DFT results

Formula; Symmetry; Theory; ΔE(VB1–VB2) [eV]
K2Pd3Te4; Fmmm; r²SCAN+rVV10; 0.65
C7H10AgClN2O4; P-1, #2; r²SCAN+rVV10; 0.70